DFT results

According to r²SCAN+rVV10, P63/mmc Na3Sb(10-11) on P-31m CaSb2O6(10-12) has a W_sep of 1.38 J m⁻², a shortest film–substrate distance of 2.20 Å and an interface dipole Δ of -1.29 eV.

At the r²SCAN+rVV10 level, tetragonal NbP(101) on cubic CdSe(110) (remark: this method failed a lab check: work of separation) shows a W_sep of 1.67 J m⁻².

According to r²SCAN+rVV10, cubic RuSi(100) on trirutile MgTa₂O₆(100) has a W_sep of 1.10 J m⁻², a shortest film–substrate distance of 1.74 Å and an interface dipole Δ of -0.95 eV.

At the r²SCAN+rVV10 level, triclinic Nb₂Se₉(001) on cubic TiCoSb(100) shows a W_sep of 2.39 J m⁻², a shortest film–substrate distance of 2.33 Å and an interface dipole Δ of 1.14 eV.